Simulation summary

According to DFT-HSE06, Sr$_{3}$BN$_{3}$ [P4/mmm] has a mean atomic volume of 17.6 Å^3/atom.

According to PET-OMat-S (machine-learned potential), NiBi$_{2}$ [C2/m] (+1.6% [001] uniaxial strain) (remark: without LO-TO splitting) has a highest-frequency Γ mode without LO–TO splitting of 202 cm⁻¹.

At the DFT-PBEsol level, ScHfRuPt [F-43m] shows a mean atomic volume of 16.9 Å^3/atom.

At the DFT-PBEsol level, AgBC$_{4}$P$_{4}$ [P-43m] shows a formation energy of 1.09 eV atom⁻¹.